Computed values

Compound & Symmetry & Method & Volume [Å³ per atom] \\
\hline
CaAu₂GaAl & P4/nmm, No. 129 & r2SCAN meta-GGA & 20 \\